Relaxed structures from a DFT study of La substituting for Hf at the (011) twin boundary in monoclinic HfO2

They can include metastable forms and reference structures, such as a clean host or a free molecule. Learned potentials proposed many of the starting structures, and made any amorphous part.

A periodic cell (108 Hf and 216 O atoms), relaxed in r2SCAN:
324
Lattice="9.3556 -7.3571 0 5.9847 7.3571 0 -0.0218 0.1695 32.8333" pbc="T T T"
O 4.898 -2.269 0.339
O 10.011 -2.27 0.34
O 5.769 5.087 0.339
O 1.975 0.639 0.65
O 12.203 0.639 0.649
Hf 7.971 -5.315 0.682
O 7.277 -3.208 0.675
O 12.39 -3.208 0.677
O 7.089 0.639 0.65
Hf 3.727 2.042 0.684
Hf 8.842 2.042 0.682
O 8.148 4.149 0.675
Hf 3.274 -1.177 0.875
Hf 8.388 -1.176 0.876
Hf 13.502 -1.177 0.876
O 9.693 -4.731 1.546
O 5.45 2.626 1.544
O 10.566 2.626 1.542
O 4.258 0.319 1.912
O 9.374 0.321 1.91
O 14.486 0.32 1.911
Hf 5.729 -3.097 2.185
Hf 10.841 -3.097 2.186
Hf 6.6 4.26 2.185
O 1.655 -1.169 2.423
O 6.769 -1.168 2.424
O 11.883 -1.168 2.425
O 6.865 -4.952 2.59
Hf 1.012 0.865 2.572
Hf 6.125 0.865 2.572
Hf 11.241 0.866 2.57
O 2.622 2.404 2.591
O 7.736 2.405 2.588
O 3.954 -2.208 2.695
O 9.069 -2.203 2.698
O 4.826 5.151 2.698
O 9.29 -5.734 4.139
O 5.048 1.624 4.139
O 10.164 1.627 4.135
O 6.362 -3.032 4.219
O 11.473 -3.033 4.219
O 7.232 4.324 4.218
Hf 2.85 -1.542 4.277
Hf 7.96 -1.541 4.279
Hf 13.074 -1.543 4.279
O 2.182 0.495 4.376
O 7.298 0.496 4.376
O 12.41 0.496 4.379
Hf 7.503 -4.9 4.64
Hf 3.259 2.454 4.64
Hf 8.375 2.459 4.637
O 8.649 -3.307 5.248
O 4.59 -0.951 5.192
O 9.697 -0.949 5.204
O 5.455 6.407 5.201
O 4.405 4.048 5.253
O 9.523 4.053 5.251
Hf 0.613 0.62 5.882
Hf 5.726 0.619 5.882
Hf 10.837 0.622 5.878
O 11.05 -4.795 6.137
Hf 10.409 -2.752 6.149
Hf 5.301 -2.747 6.15
O 6.806 2.561 6.134
O 11.924 2.568 6.141
Hf 6.168 4.605 6.148
O 1.75 -1.268 6.261
O 6.866 -1.263 6.267
O 11.976 -1.269 6.263
O 3.966 1.508 6.446
O 9.086 1.527 6.44
O 8.217 -5.834 6.45
O 4.155 -2.115 7.722
O 9.252 -2.14 7.729
O 5.023 5.231 7.727
O 1.254 0.666 7.912
O 6.368 0.663 7.915
O 11.485 0.664 7.905
Hf 7.068 -5.209 8.015
O 11.539 -3.167 8.04
Hf 2.825 2.143 8.016
Hf 7.934 2.149 8.008
O 7.297 4.189 8.039
O 6.441 -3.159 8.057
Hf 2.393 -1.226 8.282
Hf 7.509 -1.212 8.295
Hf 12.629 -1.23 8.28
O 8.67 0.359 8.922
O 4.588 2.696 8.923
O 9.688 2.71 8.933
O 8.802 -4.635 8.962
O 3.533 0.344 8.972
O 13.766 0.344 8.959
Hf 4.854 -3.058 9.525
Hf 9.976 -3.059 9.522
Hf 5.733 4.285 9.531
O 5.938 -1.107 9.797
O 11.057 -1.101 9.796
Hf 10.396 0.932 9.85
O 6.798 6.245 9.79
Hf 9.519 -6.429 9.886
Hf 5.272 0.927 9.888
O 11.979 2.416 9.945
O 11.115 -4.933 9.954
O 3.072 -2.219 10.029
O 13.295 -2.241 10.036
O 6.878 2.411 9.962
O 8.274 -2.083 10.102
O 8.395 -5.82 11.468
O 9.247 1.471 11.474
O 4.16 1.584 11.478
O 5.491 -3.012 11.566
O 10.588 -3.014 11.585
Hf 7.057 -1.512 11.629
Hf 12.225 -1.498 11.597
O 6.353 4.325 11.583
Hf 7.959 5.857 11.59
O 1.35 0.54 11.738
O 11.567 0.541 11.74
O 6.445 0.538 11.761
Hf 6.638 -4.886 11.962
Hf 2.395 2.46 11.98
Hf 7.489 2.453 11.994
O 14.067 -0.961 12.289
O 3.812 -0.948 12.299
O 7.806 -3.31 12.508
O 8.651 4.073 12.594
O 3.51 4.116 12.654
O 8.735 -0.955 12.808
Hf 9.08 -6.808 13.299
Hf 4.822 0.556 13.309
Hf 10.037 0.632 13.278
O 10.193 -4.814 13.479
Hf 9.503 -2.791 13.479
Hf 4.34 -2.661 13.539
O 6.066 -1.292 13.505
O 11.159 -1.245 13.501
O 5.968 2.595 13.497
O 11.072 2.615 13.479
Hf 5.256 4.684 13.514
O 7.006 6.088 13.519
O 7.447 -5.725 13.81
O 3.215 1.657 13.837
O 8.365 1.625 13.871
O 3.779 -0.889 14.763
O 14.014 -0.911 14.751
O 8.091 -3.184 15.241
O 10.677 -2.992 15.235
O 5.563 -2.996 15.314
Hf 12.111 -1.355 15.289
Hf 1.892 -1.349 15.334
Hf 6.962 -1.338 15.306
O 5.987 0.655 15.327
O 11.127 0.651 15.299
Hf 2.101 2.44 15.302
Hf 7.21 2.43 15.286
Hf 12.333 2.434 15.272
O 6.438 4.359 15.296
O 0.893 0.652 15.367
O 8.964 4.163 15.432
O 3.829 4.158 15.48
O 8.886 -0.859 15.713
O 7.496 -5.721 16.724
O 3.243 1.638 16.758
O 8.309 1.639 16.785
Hf 9.404 -2.688 16.969
Hf 5.204 4.544 17.048
O 10.209 -4.731 17.129
Hf 4.361 -2.833 17.058
O 11.117 -1.352 17.08
O 5.984 -1.286 17.098
O 11.075 2.539 17.126
O 6.79 6.045 17.101
Hf 9.921 0.517 17.238
O 5.951 2.559 17.161
Hf 9.134 -6.759 17.284
Hf 4.894 0.601 17.305
O 3.477 -0.992 17.573
O 13.713 -0.98 17.621
O 7.76 -3.319 18.039
O 8.837 -0.998 18.17
O 3.624 3.981 18.234
O 8.694 4.016 18.166
Hf 6.621 -4.94 18.594
Hf 2.38 2.444 18.615
Hf 7.519 2.436 18.633
O 1.3 0.524 18.824
O 11.537 0.509 18.828
Hf 12.14 -1.535 18.942
O 6.425 0.516 18.859
Hf 7.92 5.831 18.936
O 5.451 -3.008 19.025
Hf 7.071 -1.529 18.996
O 6.357 4.374 19.043
O 8.319 -5.989 19.127
O 10.605 -3.017 19.056
O 4.054 1.293 19.141
O 9.222 1.44 19.127
O 3.201 -1.947 20.469
O 13.426 -1.929 20.479
O 11.099 -4.963 20.647
O 8.217 -2.115 20.56
O 6.847 2.416 20.65
O 11.98 2.414 20.633
Hf 9.514 -6.408 20.729
Hf 10.388 0.95 20.693
Hf 5.276 0.95 20.733
O 5.937 -1.076 20.839
O 11.039 -1.082 20.824
O 6.822 6.289 20.82
Hf 4.846 -3.041 21.055
Hf 9.962 -3.047 21.058
Hf 5.706 4.331 21.055
O 8.76 -4.612 21.549
O 4.482 2.773 21.493
O 9.617 2.764 21.52
O 8.7 0.382 21.748
O 3.619 0.394 21.823
O 13.836 0.394 21.805
Hf 2.402 -1.157 22.29
Hf 7.516 -1.171 22.311
Hf 12.617 -1.153 22.286
O 6.402 -3.121 22.544
O 11.535 -3.114 22.528
O 7.284 4.245 22.519
Hf 7.069 -5.147 22.596
Hf 2.828 2.214 22.596
Hf 7.944 2.212 22.585
O 1.268 0.748 22.709
O 11.489 0.749 22.701
O 6.381 0.752 22.712
O 4.055 -2.228 22.874
O 9.194 -2.201 22.889
O 4.928 5.137 22.875
O 9.165 1.765 24.148
O 8.295 -5.578 24.161
O 4.065 1.796 24.155
O 1.74 -1.196 24.322
O 6.853 -1.199 24.331
O 11.97 -1.191 24.326
Hf 5.285 -2.66 24.43
Hf 10.409 -2.654 24.436
Hf 6.16 4.702 24.426
O 11.059 -4.688 24.516
O 6.819 2.673 24.511
O 11.926 2.664 24.52
Hf 0.603 0.713 24.733
Hf 5.717 0.714 24.732
Hf 10.834 0.711 24.73
O 4.494 -0.837 25.19
O 9.617 -0.838 25.211
O 5.371 6.519 25.198
O 8.758 -3.211 25.556
O 4.517 4.148 25.557
O 9.624 4.144 25.55
Hf 7.522 -4.762 25.972
Hf 3.283 2.597 25.971
Hf 8.393 2.592 25.967
O 2.171 0.641 26.197
O 7.283 0.641 26.197
O 12.399 0.641 26.202
Hf 2.843 -1.375 26.29
Hf 7.958 -1.376 26.295
Hf 13.073 -1.373 26.294
O 6.382 -2.836 26.385
O 11.501 -2.834 26.388
O 7.255 4.524 26.384
O 9.146 -5.885 26.562
O 4.902 1.471 26.561
O 10.018 1.476 26.558
O 4.077 -1.672 27.884
O 9.19 -1.675 27.89
O 4.949 5.688 27.888
O 6.885 -4.796 27.984
O 2.643 2.56 27.983
O 7.756 2.56 27.979
Hf 1.085 1.116 28.082
Hf 6.198 1.116 28.082
Hf 11.31 1.116 28.081
O 1.707 -0.937 28.188
O 6.821 -0.937 28.189
O 11.934 -0.937 28.191
Hf 5.714 -2.83 28.394
Hf 10.828 -2.829 28.396
Hf 6.585 4.528 28.392
O 9.617 -4.399 28.771
O 5.374 2.958 28.768
O 10.487 2.958 28.768
O 8.993 -6.779 29.536
O 4.75 0.577 29.534
O 9.862 0.577 29.533
Hf 3.235 -1.008 29.742
Hf 8.348 -1.007 29.745
Hf 13.462 -1.007 29.745
O 8.132 4.376 29.849
O 7.261 -2.981 29.852
O 12.375 -2.981 29.852
O 2.258 0.893 29.903
O 7.371 0.894 29.903
O 12.484 0.893 29.903
Hf 8.03 -4.95 29.982
Hf 3.789 2.407 29.981
Hf 8.902 2.407 29.98
O 4.863 -2.074 30.264
O 9.977 -2.073 30.267
O 5.735 5.284 30.264
O 9.403 -4.586 31.531
O 5.163 2.772 31.527
O 10.275 2.772 31.527
O 2.098 -1.087 31.641
O 7.21 -1.086 31.642
O 12.324 -1.087 31.643
O 6.792 -4.803 31.721
Hf 6.005 -2.879 31.735
Hf 11.119 -2.879 31.736
Hf 1.084 0.91 31.658
Hf 6.198 0.911 31.659
Hf 11.312 0.91 31.659
O 2.55 2.554 31.721
O 7.664 2.554 31.72
Hf 6.876 4.477 31.734
O 4.322 0.469 32.283
O 9.435 0.467 32.281
O 14.549 0.467 32.282

A periodic cell (107 Hf, 1 La and 216 O atoms, charge -1), relaxed in r2SCAN:
324
Lattice="9.3556 -7.3571 0 5.9847 7.3571 0 -0.0218 0.1695 32.8333" pbc="T T T"
O 9.633 -6.734 0.199
O 5.391 0.623 0.198
O 10.505 0.624 0.2
O 5.939 -1.953 1.088
O 11.053 -1.953 1.088
O 6.811 5.404 1.087
O 8.319 -2.892 1.428
O 3.021 0.946 1.404
O 8.133 0.947 1.404
O 13.247 0.947 1.404
O 4.077 4.465 1.429
O 9.19 4.465 1.429
Hf 9.007 -5.001 1.453
Hf 4.765 2.356 1.453
Hf 9.877 2.355 1.454
Hf 4.315 -0.867 1.635
Hf 9.428 -0.868 1.635
Hf 14.542 -0.867 1.635
O 10.742 -4.423 2.283
O 6.498 2.935 2.284
O 11.611 2.935 2.284
O 9.543 -6.73 2.665
O 5.301 0.627 2.664
O 10.413 0.627 2.666
Hf 6.77 -2.783 2.943
Hf 11.883 -2.783 2.943
Hf 7.641 4.574 2.944
O 2.695 -0.86 3.173
O 7.809 -0.859 3.173
O 12.922 -0.859 3.172
O 7.908 -4.642 3.332
Hf 2.056 1.175 3.328
Hf 7.169 1.175 3.329
Hf 12.281 1.175 3.328
O 3.666 2.714 3.334
O 8.779 2.714 3.335
O 4.992 -1.901 3.443
O 10.105 -1.904 3.442
O 5.863 5.455 3.441
O 10.341 -5.407 4.878
O 6.095 1.945 4.88
O 11.209 1.949 4.88
O 7.403 -2.725 4.961
O 12.517 -2.725 4.961
Hf 3.89 -1.229 5.039
Hf 9.006 -1.228 5.038
Hf 14.119 -1.226 5.037
O 8.276 4.63 4.962
O 3.227 0.807 5.117
O 8.341 0.808 5.118
O 13.454 0.81 5.114
Hf 8.548 -4.59 5.392
Hf 4.305 2.768 5.394
Hf 9.419 2.767 5.397
O 5.636 -0.638 5.928
O 10.752 -0.637 5.922
O 6.512 6.717 5.923
O 4.575 -2.995 6.005
O 9.687 -2.994 6.009
O 5.447 4.362 6.002
Hf 1.657 0.936 6.634
Hf 6.77 0.934 6.635
Hf 11.885 0.937 6.635
O 6.98 -4.48 6.878
Hf 6.344 -2.436 6.9
Hf 11.458 -2.435 6.899
O 2.735 2.873 6.874
O 7.847 2.872 6.879
Hf 7.215 4.918 6.901
O 2.796 -0.954 6.999
O 7.911 -0.953 6.996
O 13.027 -0.948 6.991
O 9.239 -5.556 7.168
O 5.007 1.817 7.181
O 10.118 1.815 7.185
O 5.202 -1.791 8.462
O 10.325 -1.764 8.458
O 6.074 5.562 8.459
O 2.311 0.976 8.645
O 7.413 0.969 8.648
O 12.527 0.978 8.642
Hf 8.122 -4.89 8.765
O 7.476 -2.843 8.768
O 12.592 -2.839 8.751
Hf 3.872 2.471 8.767
Hf 8.978 2.462 8.772
O 8.346 4.505 8.772
Hf 3.437 -0.903 9.035
Hf 8.557 -0.907 9.03
Hf 13.672 -0.901 9.027
O 9.915 -4.322 9.568
O 5.643 3.013 9.642
O 8.829 -6.69 9.699
O 4.579 0.668 9.721
O 9.687 0.664 9.723
O 10.735 3.026 9.65
Hf 5.909 -2.741 10.264
Hf 11.032 -2.729 10.261
Hf 6.778 4.616 10.272
O 1.853 -0.801 10.525
O 6.987 -0.786 10.538
O 12.105 -0.774 10.522
Hf 6.322 1.248 10.636
Hf 1.219 1.28 10.62
Hf 11.436 1.252 10.629
O 7.026 -4.604 10.664
O 7.921 2.734 10.688
O 2.821 2.789 10.671
O 4.127 -1.903 10.768
O 9.23 -1.926 10.771
O 4.972 5.416 10.757
O 9.417 -5.312 12.076
O 5.254 1.94 12.23
O 10.324 1.91 12.211
O 6.555 -2.692 12.32
O 11.672 -2.673 12.302
Hf 3.05 -1.153 12.335
Hf 8.172 -1.15 12.347
O 7.429 4.636 12.312
Hf 13.284 -1.158 12.352
O 2.514 0.891 12.364
O 7.521 0.866 12.491
O 12.627 0.89 12.478
Hf 7.665 -4.527 12.716
Hf 3.474 2.819 12.714
Hf 8.556 2.795 12.729
O 4.913 -0.605 13.01
O 10.034 -0.586 12.989
O 5.761 6.62 12.996
O 9.733 4.408 13.326
O 8.842 -2.89 13.403
O 4.578 4.419 13.43
Hf 11.008 0.918 14.036
Hf 5.9 0.874 14.051
Hf 5.438 -2.349 14.214
Hf 10.588 -2.3 14.206
La 0.848 0.968 14.181
O 7.013 2.895 14.247
Hf 6.345 4.992 14.198
O 6.016 -4.423 14.26
O 11.404 -4.282 14.278
O 2.184 -1.073 14.296
O 7.187 -0.937 14.271
O 12.302 -0.904 14.274
O 8.296 -5.299 14.55
O 4.272 1.935 14.608
O 9.365 1.966 14.591
O 4.827 -0.649 15.5
O 9.903 -0.612 15.471
O 5.657 6.567 15.609
O 6.544 -2.685 16.047
Hf 7.325 -4.598 16.066
O 11.641 -2.637 16.069
Hf 2.965 -1.073 16.142
Hf 8.045 -1.062 16.094
Hf 13.113 -1.055 16.118
Hf 8.258 2.741 16.052
Hf 3.248 2.827 16.08
O 7.404 4.622 16.065
O 12.128 0.945 16.172
O 7.04 0.951 16.151
O 3.932 -2.951 16.329
O 9.027 -2.91 16.35
O 2.102 0.916 16.336
O 4.718 4.366 16.401
O 8.548 -5.434 17.507
O 9.394 1.925 17.544
O 4.335 1.956 17.575
Hf 5.355 -2.541 17.812
Hf 10.464 -2.545 17.819
Hf 6.207 4.816 17.802
O 1.784 -1.084 17.917
O 6.914 -1.043 17.89
O 12.025 -1.034 17.921
O 6.127 -4.509 17.971
O 11.286 -4.476 17.956
O 7.011 2.846 17.966
Hf 0.833 0.851 18.07
Hf 5.939 0.868 18.059
Hf 11.025 0.863 18.071
O 4.415 -0.721 18.275
O 9.542 -0.711 18.303
O 14.669 -0.712 18.35
O 8.911 -3.103 19.077
O 4.687 4.257 19.113
O 9.79 4.254 19.071
Hf 7.696 -4.67 19.394
Hf 3.463 2.695 19.406
Hf 8.556 2.699 19.402
O 2.339 0.793 19.62
O 7.454 0.794 19.622
O 12.564 0.803 19.629
Hf 2.96 -1.264 19.714
Hf 8.078 -1.256 19.714
Hf 13.196 -1.254 19.732
O 6.518 -2.693 19.824
O 11.638 -2.695 19.843
O 7.4 4.642 19.843
O 9.331 -5.809 19.924
O 5.075 1.501 19.938
O 10.188 1.53 19.931
O 4.265 -1.592 21.251
O 9.377 -1.592 21.253
O 5.139 5.769 21.269
O 7.024 -4.659 21.418
O 2.78 2.687 21.429
O 7.891 2.682 21.43
Hf 1.207 1.239 21.502
Hf 6.318 1.234 21.505
Hf 11.434 1.242 21.501
O 1.877 -0.778 21.615
O 6.992 -0.78 21.617
O 12.107 -0.773 21.625
Hf 5.88 -2.733 21.82
Hf 10.993 -2.733 21.826
Hf 6.748 4.62 21.828
O 9.756 -4.283 22.237
O 5.509 3.071 22.232
O 10.627 3.074 22.233
O 8.923 -6.653 22.635
O 4.684 0.697 22.647
O 9.797 0.7 22.637
Hf 3.449 -0.847 23.062
Hf 8.564 -0.845 23.064
Hf 13.678 -0.842 23.069
O 7.451 -2.805 23.289
O 12.565 -2.805 23.293
O 8.322 4.55 23.289
Hf 8.12 -4.828 23.365
Hf 3.875 2.524 23.366
Hf 8.99 2.524 23.364
O 2.315 1.064 23.484
O 7.433 1.062 23.488
O 12.546 1.071 23.485
O 5.082 -1.956 23.653
O 10.196 -1.951 23.656
O 5.954 5.403 23.661
O 9.365 -5.223 24.924
O 5.126 2.138 24.925
O 10.238 2.135 24.924
O 2.78 -0.887 25.095
O 7.894 -0.888 25.096
O 13.007 -0.884 25.098
Hf 6.333 -2.343 25.193
Hf 11.447 -2.343 25.195
Hf 7.205 5.013 25.197
O 6.998 -4.368 25.288
O 2.755 2.986 25.288
O 7.869 2.987 25.287
Hf 1.647 1.028 25.5
Hf 6.761 1.028 25.5
Hf 11.875 1.03 25.5
O 5.53 -0.518 25.938
O 10.644 -0.517 25.94
O 6.402 6.84 25.942
O 4.703 -2.892 26.347
O 9.816 -2.892 26.347
O 5.575 4.465 26.351
Hf 8.573 -4.439 26.738
Hf 4.332 2.918 26.738
Hf 9.445 2.918 26.738
O 3.215 0.96 26.958
O 8.328 0.96 26.958
O 13.442 0.961 26.959
Hf 3.89 -1.056 27.058
Hf 9.003 -1.056 27.058
Hf 14.117 -1.056 27.06
O 7.434 -2.513 27.151
O 12.547 -2.513 27.15
O 8.306 4.844 27.151
O 10.183 -5.583 27.327
O 5.94 1.772 27.328
O 11.055 1.774 27.327
O 5.129 -1.34 28.647
O 10.243 -1.34 28.647
O 6.001 6.018 28.648
O 7.929 -4.479 28.744
O 3.687 2.878 28.744
O 8.801 2.878 28.744
Hf 2.131 1.435 28.844
Hf 7.244 1.435 28.844
Hf 12.358 1.435 28.844
O 2.756 -0.617 28.951
O 7.869 -0.617 28.951
O 12.983 -0.617 28.951
Hf 6.758 -2.509 29.156
Hf 11.871 -2.509 29.156
Hf 7.629 4.848 29.157
O 5.542 -4.077 29.511
O 10.655 -4.077 29.511
O 6.413 3.28 29.512
O 0.685 0.897 30.293
O 5.798 0.897 30.293
O 10.911 0.897 30.293
Hf 4.282 -0.686 30.508
Hf 9.395 -0.686 30.508
Hf 14.508 -0.686 30.509
O 8.307 -2.664 30.607
O 4.065 4.693 30.607
O 9.178 4.693 30.607
Hf 9.081 -4.632 30.741
O 3.305 1.214 30.661
O 8.418 1.214 30.661
O 13.532 1.214 30.661
Hf 4.839 2.725 30.741
Hf 9.952 2.725 30.741
O 5.911 -1.753 31.02
O 11.024 -1.754 31.02
O 6.782 5.603 31.02
O 10.471 -4.26 32.26
O 6.229 3.097 32.261
O 11.343 3.097 32.26
O 3.143 -0.771 32.393
O 8.256 -0.771 32.393
O 13.369 -0.771 32.393
Hf 2.131 1.229 32.418
Hf 7.245 1.228 32.418
Hf 12.358 1.229 32.419
O 7.851 -4.488 32.482
Hf 7.048 -2.569 32.493
Hf 12.161 -2.569 32.493
O 3.608 2.869 32.482
O 8.722 2.869 32.482
Hf 7.919 4.788 32.493
